Calculated properties

When C4CoFeMn2 (I-4, no. 82) is calculated with r2SCAN (remark: doubtful: it includes the strain energy of another functional's geometry), the formation enthalpy is 0.5 eV atom⁻¹.
When GeLaMn2Si (I4mm, no. 107) (+0.5% (001) biaxial strain) is calculated with AM05, the DOS near EF (about ±0.2 eV) is 0.635 states/eV per atom, the spin polarization ratio near the Fermi energy is -13.32 % and the max. atomic spin moment ms is 1.833 μB.